DFT results

PET-MAD-S 1.6 (machine-learned potential) run on hexagonal Cu4 Sc3 Si2 in P-62m (remark: without LO-TO splitting) finished: highest-frequency Γ mode without LO–TO splitting = 349 1/cm
PBEsol run on orthorhombic Hg3 Se4 Zn1 in Amm2 finished: lowest zone-center optical phonon frequency (negative if imaginary) = 14.04 1/cm
PBEsol run on La4Se5S in P-1 finished: hole effective mass (harmonic mean over directions) = 0.972 mₑ, Hill shear modulus = 17.92 GPa, E_VRH = 46.99 GPa, Poisson's ratio (Voigt–Reuss–Hill average) = 0.311, polycrystalline P-wave velocity = 3.622 km s⁻¹
HSE06 run on Ag4Au2TaNbSe3S5 in Pm (remark: doubtful: it includes the strain energy of another functional's geometry) finished: excess enthalpy over a mechanical mixture of P-4m2 Ag4Au2TaNbS8 and P-4m2 Ag4Au2TaNbSe8 = -2.745 meV/atom
r²SCAN+D4 run on InGa4PAs4 in R3m, +1.5% biaxial strain in the (0001) plane finished: energy relative to the unstrained structure = 5.119 meV/atom, mean biaxial stress (tension positive) = 2.307 GPa
r2SCAN run on monoclinic Ni3 Ti2 in C2/m finished: formation enthalpy = -0.4 eV/atom
PBEsol run on Mg4CdZnO6 in P2/m finished: CBM effective mass = 0.29 mₑ
r2SCAN run on TaTi3C2N2 in P3m1 finished: electrical resistivity at 300 K = 30 μΩ cm
PBEsol run on Ga2AlPAs2 in P3m1, at 8 GPa finished: average volume per atom = 20 A^3/atom
rev-vdW-DF2 run on rhombohedral Al3 Hf2 W1 in R-3m finished: density of states within about 0.2 eV of the Fermi energy = 0.618 states/eV per atom
HSE06 run on tetragonal Ni2 Si2 Ti1 in P4/mbm finished: magnetization M = 0.1 μB per atom
r2SCAN run on orthorhombic Au1 Ni5 Pd2 in Cmmm finished: magnetization M = 0.6 μB per atom